At the r2SCAN level, Pd<sub>16</sub>B<sub>3</sub> (space group No. 15) shows an elongation of the equilibrium shape of 1.02, a flatness of the equilibrium shape of 1.007, a share of the equilibrium shape on its main form of face of 17 %, a mean surface energy of the equilibrium shape of 1.65 J/m², a formation energy of a 5 nm particle of -0.040 eV per atom and a sphericity of the equilibrium shape of 0.97.